DFT results

## monoclinic AlB4N4P [Cm], 7.5 GPa
r²SCAN results
computed band-gap energy: 0.30 eV

## trigonal Se [P3_121], uniaxially strained by +2% along [11-20], zero transverse strain
r²SCAN+D3(BJ) results
remark: doubtful: it relaxed to a cell whose proportions differ from the given one's by over 8%
computed band-gap energy: 1.12 eV
experiment: unstrained Se (P3121): band gap 1.8 eV (298 K)

## cubic Fe7W [Im-3m], shear strain of +2.25% between the [110] and [001] directions
PBEsol results
computed band-gap energy: 0.00 eV

## orthorhombic O3SiZn [Ibam]
PBE results
computed band-gap energy: 3.54 eV

## InGaAsSb [P3m1], on the lattice of InAlAsSb
PBE+D3 results
computed band-gap energy: 0.00 eV

## Al5Ga3N8 [P-4], -2.4% biaxial strain in the (100) plane
HSE06@PBE results
computed band-gap energy: 4.46 eV

## rhombohedral BaF8Sr3 [R-3m], ε_biax = -0.5% in the (0001) plane
WC results
computed band-gap energy: 6.92 eV

## zinc-blende CdS, uniaxial [001] strain of -1%
HSE06@PBE results
computed band-gap energy: 2.00 eV
experiment: unstrained CdS (sphalerite, F-43m): band gap 2.42 eV (298 K)